DFT results

As substituting for Si (site 2 of 2) in Pt4Ni2GeSi2 [Pm] (1 in 8) was studied in DFT (PBEsol), where its near-Fermi-level density of states (DOS, window half-width ≈ 0.4 eV) equals 0.230 states/eV per atom.

V_{Ba}^0 (14-fold site) in Ba3Au [Cmcm] (24-site supercell) was studied in r2SCAN+SOC, where its near-Fermi-level density of states (DOS, window half-width ≈ 0.4 eV) equals 1.172 states/eV per atom.